Calculated properties

AlSb (F-43m), Cu on Al's site, charge -2 / GGA-PBEsol (remark: its small supercell probably lowers the symmetry) / on-site force constant of Cu (in any direction) 5.9 eV/Å²